Q: What does HSE06 hybrid DFT give for a zinc–zinc defect pair (Zn_Al–Zn_Al) in aluminum nitride (charge +1, spin 3/2, about Cs symmetry, nucleus: N with 3 Al at 1.89 to 1.91 Å and 1 Zn at 2.17 Å, with the most spin, mean of 2 alike)?
A: The smallest-magnitude principal value of the ¹⁴N hyperfine tensor is -3.89 MHz, the intermediate-magnitude principal value of the ¹⁴N hyperfine tensor is -4.28 MHz, the ¹⁴N hyperfine A-tensor eigenvalue with the largest absolute value is 24.0 MHz and the core spin-polarisation contribution to the ¹⁴N Fermi contact term is -9.46 MHz.

Q: What does HSE06 hybrid DFT give for a palladium-for-gallium substitution in gallium nitride (charge +1, spin 1, about C3v symmetry, nucleus: N with 4 Ga at 1.93 to 1.95 Å, 4.92 Å from the atom with the most spin, mean of 6 alike)?
A: The smallest-magnitude principal value of the ¹⁴N hyperfine tensor is 0.94 MHz, the intermediate-magnitude principal value of the ¹⁴N hyperfine tensor is 0.95 MHz, the ¹⁴N hyperfine A-tensor eigenvalue with the largest absolute value is 2.75 MHz and the core spin-polarisation contribution to the ¹⁴N Fermi contact term is -0.55 MHz.

Q: What does HSE06 hybrid DFT give for Al on B's site next to B on N's site in h-BN (P63/mmc) (at the measured lattice, charge +1, spin 1/2, about Cs symmetry, nucleus: N with 3 B at 1.45 Å, 3.15 Å from the atom with the most spin, mean of 2 alike)?
A: The smallest-magnitude principal value of the ¹⁴N hyperfine tensor is 1.59 MHz, the intermediate-magnitude principal value of the ¹⁴N hyperfine tensor is 1.65 MHz, the ¹⁴N hyperfine A-tensor eigenvalue with the largest absolute value is 5.14 MHz and the core spin-polarisation contribution to the ¹⁴N Fermi contact term is -1.02 MHz.